## A-La₂O₃, zinc substitutional on lanthanum (ZnLa), charge -2, spin 1/2, about Cs symmetry, nucleus: Zn with 3 O at 2.13 to 2.14 Å, part of the defect and with the most spin
DFT-HSE06 results
remark: this charge is never the stable one; the isotropic part lacks core polarization
isotropic hyperfine coupling constant of ⁶⁷Zn: 846 MHz
⁶⁷Zn anisotropic hyperfine constant b (A∥ = a + 2b): 9.20 MHz

## sapphire (Al₂O₃), yttrium–zinc defect pair (YAl–ZnAl), charge +2, spin 3/2, about C1 symmetry, nucleus: Zn with 4 O at 1.88 to 2.05 Å, part of the defect, 2.49 Å from the atom with the most spin
PBEsol on HSE06 geometries results
remark: the ground state is unsure; the isotropic part lacks core polarization
isotropic hyperfine coupling constant of ⁶⁷Zn: -6.53 MHz
⁶⁷Zn anisotropic hyperfine constant b (A∥ = a + 2b): -1.43 MHz

## O1 Zn1, sulfur–vacancy defect pair (SO–VZn), charge -1, spin 1/2, about Cs symmetry, nucleus: Zn with 3 O at 1.94 to 1.96 Å and 1 S at 2.31 Å, 2.31 Å from the atom with the most spin
r2SCAN on HSE06 geometries results
remark: this charge is never the stable one; the isotropic part lacks core polarization
isotropic hyperfine coupling constant of ⁶⁷Zn: -8.38 MHz
⁶⁷Zn anisotropic hyperfine constant b (A∥ = a + 2b): 2.07 MHz

## Ga1 In1 O4 Zn1 (P2/m), lithium–zinc defect pair (LiZn–ZnGa), Ga and Zn ordered in rows, charge +1, spin 3/2, about C1 symmetry, nucleus: Zn with 5 O at 1.94 to 2.20 Å, part of the defect, 5.18 Å from the atom with the most spin
DD-PBE0 on HSE06 geometries results
remark: the isotropic part lacks core polarization
isotropic hyperfine coupling constant of ⁶⁷Zn: -8.59 MHz
⁶⁷Zn anisotropic hyperfine constant b (A∥ = a + 2b): 0.25 MHz